According to r2SCAN+D3(BJ), CaCu3O4 in Cmmm, no. 65 (-1.5% axial strain along [010] at fixed cross-section) has a net spin moment of 0.12 μB/atom. At the DFT (PBEsol) level, KV2S2O in P4/mmm, no. 123 shows a heat of formation of -1.48 eV per atom.